Calculated properties

## orthorhombic FrMgVF$_{6}$ (francium magnesium vanadium fluoride) (#74)
r2SCAN+U results
d$_{NN}$(V–F): 1.91 Å
d$_{NN}$(Mg–F): 1.94 Å
d$_{NN}$(Fr–F): 3.13 Å

## Ag2CuHF6 (Pmn21)
r2SCAN+U results
d$_{NN}$(H–F): 1.00 Å
d$_{NN}$(Cu–F): 1.87 Å
d$_{NN}$(Ag–F): 2.21 Å

## tetragonal Ba$_{4}$Mg$_{3}$Ag intermetallic (#123)
r2SCAN results
d$_{NN}$(Ba–Ag): 3.60 Å
d$_{NN}$(Ba–Mg): 3.76 Å

## Mn6CoIr (Cmmm)
r2SCAN results
d$_{NN}$(Mn–Co): 2.56 Å
closest Mn–Mn contact distance: 2.62 Å
d$_{NN}$(Mn–Ir): 2.63 Å

## LaNiO3 (Pnma)
r2SCAN+U results
d$_{NN}$(Ni–O): 1.95 Å
d$_{NN}$(La–O): 2.42 Å

## Fe2(C2O4)(HPO4)2·4H2O (P21/c)
r2SCAN+U+rVV10 results
d$_{NN}$(H–O): 0.97 Å
d$_{NN}$(C–O): 1.25 Å
d$_{NN}$(P–O): 1.51 Å
d$_{NN}$(Fe–O): 1.93 Å

## tetragonal Sr$_{2}$MnRh$_{4}$As$_{3}$ (strontium manganese rhodium arsenide) (#115)
r2SCAN results
d$_{NN}$(Rh–As): 2.46 Å
d$_{NN}$(Mn–Rh): 2.50 Å
d$_{NN}$(Sr–As): 3.23 Å

## C8H15NO6 (P1)
r2SCAN+rVV10 results
d$_{NN}$(H–O): 1.01 Å
d$_{NN}$(H–N): 1.03 Å
d$_{NN}$(C–H): 1.09 Å
d$_{NN}$(C–O): 1.22 Å

## C4H16Cl2N2O10 (P21/c)
r2SCAN+rVV10 results
d$_{NN}$(H–O): 0.97 Å
d$_{NN}$(H–N): 1.03 Å
d$_{NN}$(C–H): 1.09 Å
d$_{NN}$(O–Cl): 1.44 Å

## C10H8ClN3O2Zn (P-1)
r2SCAN+rVV10 results
d$_{NN}$(C–H): 1.08 Å
d$_{NN}$(C–O): 1.23 Å
d$_{NN}$(C–N): 1.34 Å
closest N–N contact distance: 1.34 Å
d$_{NN}$(Zn–O): 1.95 Å
d$_{NN}$(Zn–Cl): 2.24 Å

## hexagonal Sr$_{3}$Zn$_{3}$Bi intermetallic (#176)
r2SCAN results
closest Zn–Zn contact distance: 2.63 Å
d$_{NN}$(Sr–Zn): 3.26 Å
d$_{NN}$(Sr–Bi): 3.42 Å

## hexagonal Ta$_{2}$Co$_{3}$Ge (tantalum cobalt germanide) (#194)
r2SCAN results
closest Co–Co contact distance: 2.36 Å
d$_{NN}$(Co–Ge): 2.39 Å
d$_{NN}$(Ta–Co): 2.73 Å